First-principles data

With r²SCAN with HSE06 band edges, we obtain for a V_Ba center in orthorhombic BaMgO2 (space group Cmcm) (in the growth that favours it most) (remark: further charges may be stable) a ΔEf(q = +2) with the Fermi energy at the VBM of 4.62 eV, a ΔEf(q = 0) with the Fermi energy at the VBM of 4.20 eV, a ΔEf(q = -1) with the Fermi energy at the VBM of 4.27 eV and a ΔEf(q = -2) with the Fermi energy at the VBM of 5.48 eV.